Compound	Case	Functional	Remark	Result
amorphous In-Ga-Zn oxide (In:Ga:Zn = 2:1:2)	O atom (bonded to 3 In and 1 Ga; 3.99 Å from the defect) at an O vacancy holding one H (charge +1; as H on metal; the missing O was bonded to 3 In and 1 Ga; nearest metals Ga at 1.9 Å, In at 2.2 Å, In at 2.4 Å, In at 2.5 Å and Ga at 3.4 Å)	r2SCAN	such values missed their lab check; a learned potential made the glass	C_Q(¹⁷O) -4.52 MHz; electric-field-gradient (EFG) asymmetry η 0.41
a-In–Ga–Zn–O with cation ratio In:Ga:Zn = 4:1:1	O atom (bonded to 2 In and 2 Zn at 2.04 to 2.26 Å), defect-free, quenched sample 3	r2SCAN	such values missed their lab check; a learned potential made the glass	C_Q(¹⁷O) -2.29 MHz; electric-field-gradient (EFG) asymmetry η 0.69
a-In–Ga–Zn–O with cation ratio In:Ga:Zn = 3:1:2	O atom (bonded to 1 In and 2 Ga at 1.82 to 2.20 Å), defect-free, quenched sample 7	r2SCAN	such values missed their lab check; a learned potential made the glass	C_Q(¹⁷O) 4.95 MHz; electric-field-gradient (EFG) asymmetry η 0.81
amorphous In-Zn oxide (In:Zn = 1:3)	O atom (bonded to 1 In and 3 Zn; 2.57 Å from the defect) at interstitial H (charge -1; as H on metal; nearest metals Zn at 1.7 Å, Zn at 1.7 Å, Zn at 2.5 Å, Zn at 2.7 Å and Zn at 2.8 Å)	LAK on r2SCAN geometries	such values missed their lab check; a learned potential made the glass; usually not the lowest form at this charge	C_Q(¹⁷O) -1.79 MHz
am-Ga₂O₃	O atom (bonded to 3 Ga; 3.68 Å from the defect) at interstitial H (charge +1; as a hydroxyl; nearest metals Ga at 2.4 Å, Ga at 2.5 Å, Ga at 3.0 Å, Ga at 3.3 Å and Ga at 3.4 Å)	r2SCAN	such values missed their lab check; a learned potential made the glass	C_Q(¹⁷O) 5.55 MHz; electric-field-gradient (EFG) asymmetry η 0.44
a-In–Ga–Zn–O with cation ratio In:Ga:Zn = 1:3:2	O atom (bonded to 1 In, 2 Ga and 1 Zn at 1.94 to 2.28 Å), defect-free, quenched sample 4	HSE06 on r2SCAN geometries	such values missed their lab check; a learned potential made the glass	C_Q(¹⁷O) -2.26 MHz
a-In–Ga–Zn–O with cation ratio In:Ga:Zn = 3:1:1	O atom (bonded to 1 In, 1 Ga and 1 Zn; 3.16 Å from the defect) at an O vacancy holding two H (charge +2; as one H on metal and a hydroxyl; the missing O was bonded to 1 In and 3 Zn; nearest metals In at 2.0 Å, Zn at 2.1 Å, Zn at 2.3 Å, Zn at 2.8 Å and Zn at 3.1 Å)	HSE06 on r2SCAN geometries	such values missed their lab check; a learned potential made the glass	C_Q(¹⁷O) 4.74 MHz
a-InGaZnO₄ model prepared by cooling at 270 K/ps	O atom (bonded to 1 In, 1 Ga and 1 Zn; 2.73 Å from the defect) at an O vacancy holding one H (charge -1; as H on metal; the missing O was bonded to 1 In, 1 Ga and 2 Zn; nearest metals Zn at 1.8 Å, In at 2.0 Å, Ga at 2.2 Å, Zn at 2.3 Å and In at 3.4 Å)	r2SCAN	such values missed their lab check; a learned potential made the glass; it may ionize in a larger cell; metals trap two of the electrons, and in HSE06 such forms are almost never as stable as charge +1; includes a lasting rearrangement of the glass	C_Q(¹⁷O) 5.59 MHz; electric-field-gradient (EFG) asymmetry η 0.26
a-In–Ga–Zn–O with cation ratio In:Ga:Zn = 2:1:3	O atom (bonded to 2 In and 1 Zn; to 2 In and 2 Zn without the defect; 3.15 Å from the defect) at an O vacancy holding one H (charge +1; as H on metal; the missing O was bonded to 1 In, 1 Ga and 2 Zn; nearest metals Ga at 1.8 Å, Zn at 2.0 Å, Zn at 2.4 Å, In at 2.6 Å and Zn at 3.5 Å)	HSE06 on r2SCAN geometries	such values missed their lab check; a learned potential made the glass	C_Q(¹⁷O) 4.04 MHz
a-In–Ga–Zn–O with cation ratio In:Ga:Zn = 1:2:1	O atom (bonded to 1 In and 2 Ga at 1.91 to 2.05 Å), defect-free, quenched sample 1	r2SCAN	such values missed their lab check; a learned potential made the glass	C_Q(¹⁷O) 5.78 MHz; electric-field-gradient (EFG) asymmetry η 0.06
amorphous In-Zn oxide (In:Zn = 2:1)	O atom (bonded to 2 In and 2 Zn; 3.85 Å from the defect) at an O vacancy holding one H (charge -1; as H on metal; the missing O was bonded to 3 In and 1 Zn; nearest metals Zn at 1.8 Å, In at 1.8 Å, In at 2.2 Å, Zn at 2.9 Å and In at 3.2 Å)	r2SCAN	such values missed their lab check; a learned potential made the glass; it may ionize in a larger cell; metals trap two of the electrons, and in HSE06 such forms are almost never as stable as charge +1	C_Q(¹⁷O) 2.27 MHz; electric-field-gradient (EFG) asymmetry η 0.72
amorphous gallium zinc oxide with an atomic Ga:Zn ratio of 1:2	O atom (bonded to 1 Ga and 2 Zn; 2.92 Å from the defect) at an O vacancy holding one H (charge -1; as H on metal; the missing O was bonded to 2 Ga and 1 Zn; nearest metals Ga at 1.6 Å, Ga at 1.7 Å, Zn at 2.1 Å, Zn at 2.6 Å and Zn at 3.5 Å)	LAK on r2SCAN geometries	such values missed their lab check; a learned potential made the glass; metals trap two of the electrons, and in HSE06 such forms are almost never as stable as charge +1	C_Q(¹⁷O) 5.00 MHz
amorphous In-Ga oxide (In:Ga = 3:1)	O atom (neighbours In at 2.14 Å (which has 5 O), In at 2.18 Å (6 O), In at 2.29 Å (4 O), In at 2.34 Å (6 O); 2.76 Å from the defect) at an O vacancy (charge 0; the missing O was bonded to 3 In; nearest metals In at 1.7 Å, In at 2.0 Å, In at 2.1 Å, In at 3.7 Å and In at 3.7 Å)	LAK on r2SCAN geometries	such values missed their lab check; a learned potential made the glass; the structure isn't a minimum in HSE06; it may ionize in a larger cell; the sign means little, as η is near 1	C_Q(¹⁷O) -1.41 MHz; electric-field-gradient (EFG) asymmetry η 0.79
a-In–Ga–Zn–O with cation ratio In:Ga:Zn = 1:1:2	O atom (bonded to 1 Ga and 2 Zn at 1.82 to 1.93 Å), defect-free, quenched sample 2	r2SCAN with semicore states	such values missed their lab check; a learned potential made the glass	C_Q(¹⁷O) 3.62 MHz
a-In–Ga–Zn–O with cation ratio In:Ga:Zn = 5:1:6	O atom (bonded to 4 Zn; 2.90 Å from the defect) at an O vacancy holding one H (charge -1; as H on metal; the missing O was bonded to 2 In and 2 Zn; nearest metals Zn at 1.8 Å, In at 2.0 Å, Zn at 2.3 Å, In at 2.7 Å and In at 3.7 Å)	LAK on r2SCAN geometries	such values missed their lab check; a learned potential made the glass; it may ionize in a larger cell; metals trap two of the electrons, and in HSE06 such forms are almost never as stable as charge +1; the sign means little, as η is near 1	C_Q(¹⁷O) 2.30 MHz
a-In–Ga–Zn–O with cation ratio In:Ga:Zn = 1:1:4	O atom (bonded to 1 In, 1 Ga and 2 Zn; 2.99 Å from the defect) at an O vacancy holding two H (charge 0; as two H on metals; the missing O was bonded to 1 Ga and 2 Zn; nearest metals Zn at 1.8 Å, Zn at 1.9 Å, Ga at 2.4 Å, Zn at 3.3 Å and Ga at 3.3 Å)	r2SCAN	such values missed their lab check; a learned potential made the glass	C_Q(¹⁷O) -2.52 MHz; electric-field-gradient (EFG) asymmetry η 0.18
amorphous In2O3	O atom (bonded to 3 In; 3.47 Å from the defect) at interstitial H (charge -1; as a hydroxyl; nearest metals In at 2.6 Å, In at 2.7 Å, In at 2.8 Å, In at 2.9 Å and In at 2.9 Å)	LAK on r2SCAN geometries	such values missed their lab check; a learned potential made the glass; it may ionize in a larger cell; metals trap two of the electrons, and in HSE06 such forms are almost never as stable as charge +1; includes a lasting rearrangement of the glass	C_Q(¹⁷O) 3.75 MHz
amorphous In-Ga-Zn oxide (In:Ga:Zn = 1:3:6)	O atom (bonded to 1 Ga and 3 Zn; 2.01 Å from the defect) at an O vacancy (charge +2; the missing O was bonded to 1 Ga and 2 Zn; nearest metals Zn at 1.9 Å, Ga at 2.4 Å, Zn at 2.5 Å, Ga at 2.8 Å and Zn at 3.6 Å)	r2SCAN	such values missed their lab check; a learned potential made the glass	C_Q(¹⁷O) 4.71 MHz; electric-field-gradient (EFG) asymmetry η 0.64
amorphous Ga-Zn oxide (Ga:Zn = 2:1)	O atom (bonded to 2 Ga and 1 Zn at 1.81 to 2.03 Å), defect-free, quenched sample 1	LAK on r2SCAN geometries	such values missed their lab check; a learned potential made the glass	C_Q(¹⁷O) 3.93 MHz
amorphous In-Ga-Zn oxide (In:Ga:Zn = 2:1:1)	O atom (bonded to 1 In and 2 Ga at 1.85 to 2.15 Å), defect-free, quenched sample 5	r2SCAN	such values missed their lab check; a learned potential made the glass	C_Q(¹⁷O) 6.10 MHz; electric-field-gradient (EFG) asymmetry η 0.56
amorphous indium zinc oxide with an atomic In:Zn ratio of 1:1	O atom (neighbours Zn at 1.90 Å (which has 4 O), Zn at 1.96 Å (4 O), In at 2.18 Å (5 O), In at 2.44 Å (6 O); 1.56 Å from the defect) at an O vacancy (charge +2; the missing O was bonded to 3 In and 2 Zn; nearest metals In at 2.0 Å, In at 2.4 Å, Zn at 2.5 Å, Zn at 2.7 Å and In at 2.7 Å)	HSE06 on r2SCAN geometries	such values missed their lab check; a learned potential made the glass	C_Q(¹⁷O) 1.48 MHz; electric-field-gradient (EFG) asymmetry η 0.43
amorphous Ga-Zn oxide (Ga:Zn = 1:5)	O atom (bonded to 4 Zn; 3.53 Å from the defect) at an O vacancy (charge +2; the missing O was bonded to 4 Zn; nearest metals Zn at 2.4 Å, Zn at 2.5 Å, Zn at 2.5 Å, Zn at 2.7 Å and Zn at 3.6 Å)	LAK on r2SCAN geometries	such values missed their lab check; a learned potential made the glass	C_Q(¹⁷O) 2.41 MHz
amorphous In-Zn oxide (In:Zn = 1:2)	O atom (bonded to 1 In and 3 Zn at 1.94 to 2.17 Å), defect-free, quenched sample 2	HSE06 on r2SCAN geometries	such values missed their lab check; a learned potential made the glass	C_Q(¹⁷O) 1.61 MHz
amorphous indium gallium oxide with an atomic In:Ga ratio of 1:5	O atom (bonded to 3 Ga; 2.53 Å from the defect) at an O vacancy (charge 0; the missing O was bonded to 3 Ga; nearest metals Ga at 1.5 Å, Ga at 1.6 Å, Ga at 2.3 Å, In at 3.1 Å and Ga at 3.4 Å)	LAK on r2SCAN geometries	such values missed their lab check; a learned potential made the glass	C_Q(¹⁷O) 5.86 MHz